crystal & space group & system & functional & remark & result \\
\hline
SrHOBr & C2/m, #12 & - & HISS & - & calculated band gap 6.31 eV \\
Cd3Hg2Se2Te3 & Cm & (010) surface, 4.5 Å film & r2SCAN & - & ionization potential (IP) 5.60 eV \\
Hf4AuZn3 & Pmm2 & Sc substituting for Hf (next to 2 Au, 6 Hf and 5 Zn), 1 in 16 & r2SCAN & - & ΔE_sub -0.30 eV \\
Hf2Ga2Al (100) surface & Fdd2, #43 & 9.3 Å film & r2SCAN & - & surface energy 1.77 J m-2 \\
FePdP & P4/nmm, #129 & - & HSE06 & doubtful: it includes the strain energy of another functional's geometry & formation enthalpy -0.16 eV atom⁻¹ \\
Mg4AlSn (101) surface & P4/mmm, #123 & 11.6 Å film & PBEsol & - & surface energy 0.60 J m-2 \\
Li8O2BrCl3 & Amm2, #38 & - & PBEsol & - & V/N 13.4 Å3/atom \\
V6Al2C & Immm & neutral V vacancy (14-fold site), 36-atom cell, from the pure elements & PBEsol & - & ΔEf 3.32 eV \\
Hf3Cr2C2N3 & R3m, #160 & S-on-N substitution (site 1 of 3), 1 in 12 & PBEsol & doubtful & net μ_spin per cell 14.33 μB \\
Ba2PdGa2 (010) surface & C2/m, #12 & 8.6 Å film & PBEsol & - & surface energy 0.67 J m-2 \\
V2RhPd2 & I4/mmm & - & r2SCAN & - & density of electronic states g(E) within roughly 0.2 eV on either side of the Fermi level 0.692 states/eV per atom \\
LaPd4Sn2 & I4/mcm & - & r2SCAN & - & calculated band gap 0.00 eV \\
scandium(III) telluride (11-20) surface & R-3, #148 & 10.6 Å film & HSE06 & - & average nearest-neighbour interatomic distance 2.831 Å; film thickness t from the outermost nuclear positions 10.20 Å; closest atom–atom distance 2.739 Å \\
CoCuAl (100) surface & P21/m, #11 & 3.8 Å film & PBEsol+DMFT & - & largest screened d-shell local moment in the paramagnetic phase 1.096 μB; largest instantaneous d-electron local moment 1.631 μB; quasiparticle mass enhancement 1/Z 4.378 \\
CV2 & P-3m1 & Sn substituting for V, 1 in 18 & vdW-DF3-opt1 & - & ΔE_sub 3.13 eV \\
delta-AuSn & - & Y-on-Sn substitution, 6.25% Y & r2SCAN & - & density of electronic states g(E) within roughly 0.4 eV on either side of the Fermi level 0.341 states/eV per atom \\
WPd12In3 & P4/mmm, #123 & neutral vacancy on the Pd sublattice (site 3 of 5), 32-atom cell, from the pure elements & rVV10 & doubtful: it includes the strain energy of another functional's geometry & ΔEf 0.97 eV \\
MoNiP & Pnma, #62 & vanadium-on-Mo substitution, 1 in 8 & r2SCAN & - & density of electronic states g(E) within roughly 0.4 eV on either side of the Fermi level 0.670 states/eV per atom; spin polarisation in the vicinity of the Fermi level 4.86 %; net μ_spin per cell 2.249 μB; largest local magnetic moment (spin contribution) 1.344 μB \\
NbV2Ga2 & - & (001)-oriented film, about 10 Å thick ({110} on the underlying tetragonal axes), with W for the outermost V & LDA & - & calculated band gap 0.00 eV \\
HfTi3Ir2Al16 & I4mm & - & HSE06 & - & calculated band gap 0.00 eV \\
Tl2HgSiTe4 & I-42m & - & PET-OMat-S (machine-learned potential) & without LO-TO splitting & maximum zone-center phonon frequency (no LO-TO splitting) 326 cm-1 \\
BaSb2AlGaO7 & R3, #146 & - & TASK & - & calculated band gap 4.71 eV \\
NiCr2Te4 & I41/amd, #141 & neutral Cr antisite on the Ni site, 28-atom cell, from the pure elements & r2SCAN & doubtful & ΔEf -0.25 eV \\
wurtzite zinc telluride & P63mc, #186 & Sn-on-Te substitution, 1 in 18 & PBEsol & doubtful & ΔE_sub 2.52 eV \\